DFT results

B-Nb$_2$O$_5$, interstitial arsenic; DD-RSH-CAM (remark: a lower state may be missing; this method missed its lab check); (3+/2+) thermodynamic transition level below the conduction band edge: 0.65 eV; (2+/-) thermodynamic transition level below the conduction band edge: 0.64 eV
O_i in a-In-Ga-O (In:Ga = 1:5), at a site where it rests at charge 0 as a peroxide ion, with O bonded to Ga at 2.00 Å, Ga at 2.09 Å, and O bonded to Ga at 1.87 Å, Ga at 1.99 Å; DD-PBE0 (remark: a learned potential made the glass; not checked against measurements, and a related check on crystals missed; one site in one model; includes a lasting rearrangement of the glass); (0/2-) thermodynamic transition level below the conduction band edge: 1.86 eV; (0/2-) thermodynamic transition level above the valence band edge: 2.52 eV
H_i in a-In-Hf-O (In:Hf = 5:1), 155-atom sample no. 2; DD-PBE0 (remark: a learned potential made the glass; not checked against measurements); E$_{CBM}$ − ε(+1/-1) for the lowest-energy site at each q (hydride only at q = -1): -0.67 eV; depth of the thermodynamic transition level ε(+1/-1) below the CBM, using the most stable site for each charge: -0.47 eV
substitutional N on the O site in amorphous Ga-Zn-O (Ga:Zn = 1:1), at an O site originally bonded to Ga at 1.85 Å, Ga at 1.89 Å, Zn at 2.12 Å, Zn at 2.25 Å; HSE06 (remark: a learned potential made the glass; not checked against measurements, and a related check on crystals missed; a single hole may be bound too weakly; one site in one model); (+/0) thermodynamic transition level below the conduction band edge: 1.82 eV; (0/-) thermodynamic transition level below the conduction band edge: 1.31 eV; (+/0) thermodynamic transition level above the valence band edge: 1.00 eV; (0/-) thermodynamic transition level above the valence band edge: 1.52 eV